## a-SiO2 in the dried state (surface concentration of free OH: 1.4/nm²) with Si sites that are strained and exposed, reaction MoOCl4 → MoOCl3* + Cl*, 1.45 nm² periodic slab model
r²SCAN+rVV10 results
remark: one patch of a glass that a learned potential made; the slab has a lower form
newly formed Cl-Si bond length in the product: 2.03 Å